Task: estimate the PW6B95-D3(BJ)//ωB97X-D3(BJ) result for the reaction of ScBr2Cl with HCl to form ScBrCl2 and HBr in the gas phase (remark: the same calculation in ωB97M-V missed its lab check on transition metals' reaction enthalpies).
Answer: heat of reaction ΔH at 298 K 1.1 kJ/mol

Task: estimate the harmonic transition-state theory on RPBE//rev-vdW-DF2 result for the reaction TiCpCl3* → TiCl3* + (Cp)* on Al-terminated γ-TiAl(110) precovered with 19.0 Ti per nm² (periodic surface cell of 1.37 square nanometres) (remark: the surface itself rearranges; the layer rearranges into a lower form than its reference; an adsorbed state may be short-lived; it may split as it lands; the barrier may be far too high, as the path may not begin at the reactant's lowest pose; the path may rise further; only an estimate, as no saddle converged; may be too fast, as any rise to the separated fragments isn't counted).
Answer: log₁₀ of the forward rate constant kf (s⁻¹) at 200 °C 3.6, log₁₀ of the forward rate constant kf (s⁻¹) at 300 °C 5.2 and log₁₀ of the forward rate constant kf (s⁻¹) at 400 °C 6.3

Q: What does optB88-vdW//rev-vdW-DF2 give for the reaction Ni(Me-amd)2* → Ni(Me-amd)* + Me-amd* on Al/Ni-terminated NiAl(110) precovered with 4.9 CN per nm² (1.64 nm² cell, Me-amd: N,N'-dimethylacetamidinate) (remark: this method puts whole depositions too far uphill)?
A: The ΔE_rxn (species adsorbed separately) is -0.96 eV.

Task: estimate the optB86b-vdW on r²SCAN geometries result for Ge diffusing by the vacancy mechanism in ScAl in No. 221 (substitutional on the Al site, paired with an Al vacancy, chemical potentials limited by the elemental phases or spontaneous vacancy formation, competing compounds neglected) (remark: the same calculation in r2SCAN missed its lab check; the whole cell distorts, so it may depend on the cell's size; an upper bound; diffusion in real samples may be far faster).
Answer: diffusion activation energy at the equilibrium vacancy concentration under Sc-rich conditions 2.74 eV and diffusion activation energy at the equilibrium vacancy concentration under Al-rich conditions 3.69 eV

Task: estimate the HSE06 on r²SCAN+rVV10 geometries result for undoped tetragonal Hf0.5Zr0.5O2 (P42/nmc) with charge-uncompensated vacancies on 3.12% of O sites (epitaxially strained to the (111) plane of the polar phase at 0% biaxial strain, in its own lowest-energy orientation, single Hf16Zr16O62 SQS) (remark: not checked against measurements).
Answer: highest occupied level relative to that of the polar Pca2_1 film, aligned at the anions 0.52 eV and CBO with respect to the polar Pca21 film, aligned at the anions 0.08 eV

Task: estimate the RPBE//rev-vdW-DF2 result for the reaction chd* → cyclo[CH2CHCHCHCHCH]* + H* on Mo(110) precovered with 2.3 acac per nm² (1.75 nm² cell, acac: acetylacetonate, chd: 1,3-cyclohexadiene) (remark: the layer has a lower arrangement that the search missed; the clean surface's cell may differ in width).
Answer: transition-state energy relative to that on the clean surface, both referenced to the gas phase 1.98 eV

Q: What does r2SCAN meta-GGA give for Pt substituting for Ta in Ta4N5 in No. 87 (Δμi ≤ 0 and vacancy E_f ≥ 0 as the only bounds on the rich limits, no limits from other compounds) (remark: not checked against measurements)?
A: The dissolution energy of Pt from bulk Pt (Ta-rich) is 5.17 eV and the dissolution energy of Pt from bulk Pt (N-rich) is 3.22 eV.

Task: estimate the DFT (PBEsol) result for tetragonal (P42/nmc) Hf0.5Zr0.5O2 with Sc on 6.25% of the cation sites and Cl on 3.12% of the anion sites (stress-free, one quasi-random Hf15Zr15Sc2O62Cl2 cell) (remark: not checked against measurements; the tetragonal cell is distorted, and is tetragonal only on average).
Answer: average ion-clamped dielectric constant ε∞ 5.32